| formula | space group | system | theory | remark | result | experiment |
|---|---|---|---|---|---|---|
| tetragonal Mo$_4$Ag | I4/mmm, no. 139 | - | SevenNet-l3i5 (machine-learned potential) | - | bulk modulus 148 GPa | - |
| monoclinic ZrGe$_2$SiO$_8$ | C2, no. 5 | - | SevenNet-l3i5 (machine-learned potential) | - | volume 18.6 Å³ per atom | - |
| tetragonal Ca$_2$TiSnO$_6$ | P4/mmm, no. 123 | - | r2SCAN | doubtful | hole mass (harmonic mean over directions) 1.177 m_e | - |
| tetragonal BaPtSi$_3$ | I4mm, no. 107 | [001] axis strained uniaxially by -0.5% | PBEsol | - | lowest optical phonon at the zone centre (negative if imaginary) 117.5 cm⁻¹ | - |
| monoclinic GeO$_2$ | C2, no. 5 | - | PBEsol | - | theoretical band gap 3.48 eV | GeO2 (rutile, P42/mnm): band gap = 4.68 eV |
| Sr2Zn4TlIn | R-3m | - | PBEsol | - | energy of formation -0.16 eV per atom | - |
| monoclinic Fe$_6$Co$_2$PtNi$_3$ | Pm, no. 6 | (001) plane strained biaxially by +1.2% | PBE | - | theoretical band gap 0.00 eV | - |
| HfWMo₂N₄ | C2/m | (001) biaxial strain, ε = +3% | SevenNet-l3i5 (machine-learned potential) | - | energy relative to the unstrained cell 16.87 meV/atom; mean in-plane stress, positive in tension 9.659 GPa | - |
| trigonal GeSSe | P3m1, no. 156 | [11-20] axis strained uniaxially by +1% | LDA | - | volume 20.1 Å³ per atom | - |
| tetragonal Ta$_2$Cr$_2$TiC$_5$ | I4/mmm, no. 139 | - | LAK | - | net moment 0.50 μB per atom | - |
| cubic HfSi | Fm-3m, no. 225 | - | optB88-vdW | doubtful: it includes the strain energy of another functional's geometry | energy of formation -0.54 eV per atom | HfSi (Pnma): formation enthalpy = -34 kcal/mol (298 K, listed as formation energy) |
| zinc-blende Si$_{0.5}$Ge$_{0.5}$ | - | (001) plane strained biaxially by -0.8% | PBEsol | - | lowest optical phonon at the zone centre (negative if imaginary) 409.7 cm⁻¹; mean electronic relative permittivity 14.89 | - |